Calculated properties

Calculations on an O vacancy with added 2 H near the interface of amorphous SiO2 on β-Ga2O3(-201) (1.0 Å into the β-Ga2O3 from interface 1) with r2SCAN (remark: one site in one model; shallow levels aren't counted; the passivant doesn't stay bonded at the defect; includes a wider rearrangement of the stack; its depth differs with its charge) yield a stable charge state at E_F = VBM of β-Ga₂O₃ of 4 e and a stable charge state at E_F = CBM of β-Ga₂O₃ of 0.00 e.